formula  space group  case  theory  remark  result
2H-silicon carbide  P63mc  biaxial ε∥ = +1.6%, (0001) plane  GGA-PBEsol  -  strain energy Es 9.533 meV/atom; mean in-plane stress (negative in compression) 9.013 GPa
bct indium  -  biaxial ε∥ = +1%, (110) plane  PBE+D4  doubtful  strain energy Es 1.139 meV/atom
cadmium chloride  R-3m  [11-20] axis strained uniaxially by +2.4%  PBE+D3(BJ)  -  strain energy Es 1.594 meV/atom; uniaxial stress (tension positive) 0.955 GPa
antifluorite sodium sulfide  -  biaxial ε∥ = +1%, (001) plane  rVV10  -  strain energy Es 0.548 meV/atom; mean in-plane stress (negative in compression) 0.616 GPa
B1 lead selenide  -  biaxial ε∥ = -0.5%, (111) plane  GGA-PBE  -  strain energy Es 0.345 meV/atom; mean in-plane stress (negative in compression) -0.362 GPa
CdZnSe2  P-4m2  [001] axis strained uniaxially by -2%  Stillinger-Weber (force field)  -  strain energy Es 2.019 meV/atom; uniaxial stress (tension positive) -1.274 GPa
wurtzite aluminum nitride  -  biaxial ε∥ = -1%, (0001) plane  PET-OMat-S+D3(BJ) (machine-learned potential)  -  strain energy Es 3.140 meV/atom; mean in-plane stress (negative in compression) -4.952 GPa
rock-salt yttrium monoselenide  Fm-3m  biaxial ε∥ = +2%, (001) plane  PET-MAD-S 1.6 (machine-learned potential)  -  strain energy Es 11.61 meV/atom; mean in-plane stress (negative in compression) 3.777 GPa
ZrSiC2  P3m1  (0001) in-plane biaxial strain of -4.5%, no out-of-plane cell relaxation  MACE-MPA-0 (machine-learned potential)  -  strain energy Es 58.91 meV/atom; mean in-plane stress (negative in compression) -17.93 GPa
B2 MgLa  -  [001] axis strained uniaxially by +2%  PET-OMat-S (machine-learned potential)  -  strain energy Es 0.471 meV/atom; uniaxial stress (tension positive) 0.263 GPa
zinc-blende BP  F-43m  +2% uniaxial strain along [111]  SevenNet-l3i5+D3(BJ) (machine-learned potential)  -  strain energy Es 2.640 meV/atom; uniaxial stress (tension positive) 3.738 GPa
CdZnS2  P-4m2  biaxial ε∥ = -1.2%, (001) plane  SCAN  -  strain energy Es 1.599 meV/atom; mean in-plane stress (negative in compression) -0.872 GPa
magnesium germanium nitride  R3m  biaxial ε∥ = +1.5%, (0001) plane  optB88-vdW  -  strain energy Es 5.255 meV/atom; mean in-plane stress (negative in compression) 4.079 GPa
zinc-blende ZnSe  F-43m  (001) in-plane biaxial strain of +2%, no out-of-plane cell relaxation  AM05  -  strain energy Es 7.033 meV/atom; mean in-plane stress (negative in compression) 2.358 GPa
zinc-blende indium phosphide  -  biaxial ε∥ = +1.5%, (111) plane  WC  -  strain energy Es 4.832 meV/atom; mean in-plane stress (negative in compression) 1.955 GPa
fcc copper  -  biaxial ε∥ = -1.6%, (001) plane  EAM (force field)  -  strain energy Es 1.882 meV/atom; mean in-plane stress (negative in compression) -1.599 GPa